Computed values

AlThF₇ (space group P2₁2₁2₁), (210) face by r²SCAN → IP 9.88 eV
CuTaO₃ (space group R3̄), (0001) face by r2SCAN+U+rVV10 → IP 5.54 eV
Y₃BiO₇ (space group P1̄), (012) face by r²SCAN → IP 6.26 eV
GeNb2Te4 (space group P-1), (001) surface by r2SCAN+rVV10 → IP 4.60 eV
Bi₃Sc₃Mo₂Se₁₃ (space group P312), (0001) face by r2SCAN+rVV10 → IP 6.55 eV
Rb₂ZnSe₂ (space group Ibam), (010) face by r2SCAN+rVV10 → IP 3.66 eV
K₂CeO₃ (space group C2/m), (101̄) face by r²SCAN → IP 3.89 eV
TlF₃·H₂O (space group C2/m), (100) face by r2SCAN+rVV10 → IP 8.82 eV
NaTaN₂ (space group R3̄m), (101̄4) face by r2SCAN+rVV10 → IP 4.27 eV
Lu2Mo3O12 (space group Pbcn), (100) surface by r²SCAN → IP 8.30 eV
Mg2NiO4 (space group Cmmm), (201) surface, no spin by r²SCAN → IP 5.99 eV
Cs2RaO2 (space group R-3m), (0001) surface by r2SCAN+rVV10 → IP 1.47 eV